Computed values

## PbSnSeTe (P4/mmm, tetragonal), -1.5% equibiaxial strain in (001)
DFT (PBE) results
volume per atom: 30.8 Å³ per atom

## HfTiVN3 (I4mm), +2.4% biaxial strain in the (001) plane
r2SCAN meta-GGA results
electronic DOS in a window of about ±0.2 eV centered on the Fermi energy: 0.572 states/eV per atom
E_strain: 23.48 meV/atom
avg. in-plane stress (+ = tension): 14.42 GPa

## Cr₃RuCN₃ (P3m1, trigonal)
DFT (PBE) results
remark: doubtful: it includes the strain energy of another functional's geometry
E_form: -0.16 eV atom⁻¹

## Ni₃Cu₃Sn₂ (Amm2, orthorhombic), +1.2% equibiaxial strain in (001)
DFT (PBEsol) results
volume per atom: 13.2 Å³ per atom